Simulation summary

hexagonal gallium nitride, manganese-for-gallium substitution, charge -1, spin 5/2, about C3v symmetry, nucleus: Ga with 4 N at 1.91 to 1.97 Å, 3.18 Å from the atom with the most spin, mean of 3 alike / DD-PBE0 on HSE06 geometries / nuclear quadrupole coupling constant (NQCC) of gallium-69 -12.2 MHz / net spin within the atom's Voronoi cell 0.008 electrons